Simulation summary

single nickel adatom on suspended monolayer InSe without defects, at the transition state for crossing the sheet / r²SCAN+rVV10 / distance from the sheet's mid-plane: 1.02 Å / Bader charge of Ni: -0.06 e / Hirshfeld moment of Ni: 0.00 μB / net spin moment: 0 μB / shortest Ni-In distance: 2.38 Å / shortest Ni-Se distance: 2.53 Å
Mo native oxide, modeled as a-MoO3 with 4.1 OH/nm², reaction MoCl5 → MoCl4* + Cl* at a full inhibitor layer of butanethiol (bound by BuSH + OH* → C4H9S* + H2O; 4.1 per nm²), less one molecule per cell,, slab cell with a surface area of 1.46 nm² / rev-vdW-DF2//r²SCAN+rVV10 (remark: not checked against measurements; a product has no bond to the surface, and might desorb; a surface atom is drawn up, over an unknown barrier; may be too low, as electrons probably enter the slab's coarsely sampled conduction band; one patch of a glass that a learned potential made) / reaction energy (from the separated reactants to the adsorbed products): -1.52 eV
low-density amorphous InGaZnO4 (5.24 g/cm³), In atom (bonded to 6 O; 3.48 Å from the defect) at an O vacancy holding one H (charge +1; as H on metal; the missing O was bonded to 2 In and 1 Ga; nearest metals In at 2.0 Å, Ga at 2.0 Å, In at 2.1 Å, Ga at 3.0 Å and In at 3.5 Å) / LAK on r²SCAN geometries (remark: such values missed their lab check, which had only other elements; a learned potential made the glass) / quadrupole coupling C_Q of ¹¹⁵In: 156 MHz
amorphous hydrogenated silicon carbonitride (a-SiCN:H) containing 39 at.% hydrogen (Si36N22C28H54 model), one CO molecule / transition-state theory on r²SCAN on r²SCAN+rVV10 geometries (remark: not checked against measurements; the glass is a bond-switching model; for the intact gas, which may also react with the glass; uncertain by an order of magnitude or more; a real film may be far more permeable; in some cells the gas only turns or shifts at the saddle) / log10 of the permeability in mol/(m s Pa) (dilute gas, 25 °C, median over 5 cells): -26.6 / log10 of the permeability in mol/(m s Pa) (dilute gas, 200 °C, median over 5 cells): -22.3 / log10 of the permeability in mol/(m s Pa) (dilute gas, 400 °C, median over 5 cells): -20.1
gaseous MoCl5(NMe3)⁺, triplet, in loosely held pieces, cation of: pentachloro(trimethylamine)molybdenum / ωB97X-D3(BJ) / shortest Mo-Cl distance: 2.144 Å / Mo-N distance: 4.105 Å
substitutional tungsten (W_In) with additional hydrogen near the a-HfO2/a-In3GaZn2O8 heterointerface, 6.6 Å into the a-In3GaZn2O8 from interface 1 / HISS (remark: one site in one model; shallow levels aren't counted) / stable charge with the Fermi level at the VBM of amorphous In3GaZn2O8: 4 e / stable charge with the Fermi level at the CBM of amorphous In3GaZn2O8: 3 e
sulfur substituted for aluminum at the (101)[010] symmetrical tilt grain boundary in theta-CuAl2, areal solute density 1/0.92 nm⁻² / DFT (PBEsol) (remark: not checked against measurements; a lower structure of the clean boundary exists) / segregation energy from a substitutional site in bulk CuAl2 (negative if bound) (most stable site): -0.41 eV
aqueous [VO2(C2H4NO2)(H2O)], distorted trigonal bipyramidal, singlet, ligand bound by 1 amine N and 1 carboxyl O; ligand, in any protonation state: glycinate / ωB97M-V/SMD//B3LYP-D4 with no outer waters / intrinsic atomic orbital charge on V: 1.40 e / intrinsic atomic orbital charge on the glycinate ligand: -0.37 e / mean intrinsic atomic orbital charge per oxo ligand: -0.62 e / intrinsic atomic orbital charge on the water ligand: 0.21 e / intrinsic atomic orbital charge on the most positive H: 0.450 e
silicon (100) surface in the 2×1 reconstruction with one fluorine atom bonded to each dimer atom, C atom (in C5H5N; bonded to H and 2 C; one of 3 alike) of reacted pyridine (inserted into a surface Si-Si bond), adsorbed at a surface density of 0.85 × 10¹⁴ per cm² / r²SCAN ΔSCF on r²SCAN+rVV10 geometries (remark: other products may be lower) / core-level C 1s binding energy (from the vacuum level of the adsorbate-free surface, calibrated to one measured line): 290.14 eV
a-Na2Si2O5, reaction Na-O + H2O → Na-OH + H-O of one molecule with one Na-O bond, at one 2.23 Å bond picked as typical, with the attacked Na bonded to 5 O, and the leaving O to 1 Si and 3 Na at angles of 97°, 97° and 134° to the bond, with the molecule beside it, before it reacts / r²SCAN+rVV10 (remark: a learned potential made the glass; other bonds change too) / distance from the attacked Na to the leaving O: 2.17 Å / distance from the attacked Na to the molecule's O: 3.75 Å / distance from the molecule's O to the transferred H: 0.98 Å / distance from the leaving O to the transferred H: 3.32 Å
hydrogenated a-SiC containing 42 atom % H (Si40C44H60 supercell), reaction Si-H + HF → Si-F + H2 of one molecule with one Si-H bond, at one 1.5 Å Si–H bond selected for a low product energy, attacked Si coordinated by 1 H and 3 C, leaving H by 1 Si / r²SCAN+rVV10 (remark: the glass is a bond-switching model) / zero-point correction to the energy of the molecule beside the bond before it reacts (relative to the free gas and the empty glass): 0.05 eV / zero-point correction to the transition-state energy (relative to the free gas and the empty glass): -0.03 eV / zero-point correction to the reaction energy (from the free gas and the empty glass, with the by-product removed to the gas): -0.14 eV
beta-trisilicon tetranitride, N vacancy (V_{N}), 3-coordinate N site, mean N–Si bond length 1.74 Å, spin-only moments 1 μB (charge -2) and 0 μB (charge -3) / DD-r²SCAN (remark: a lower electronic state was found; such values missed their lab check) / relaxation energy (charge -2, from the geometry of charge -3): 1.09 eV / Huang Rhys factor (charge -2, from the geometry of charge -3): 19 / effective phonon energy (charge -2, along the -2/-3 configuration coordinate): 52 meV / relaxation energy (charge -3, from the geometry of charge -2): 0.96 eV / Huang Rhys factor (charge -3, from the geometry of charge -2): 16 / effective phonon energy (charge -3, along the -2/-3 configuration coordinate): 52 meV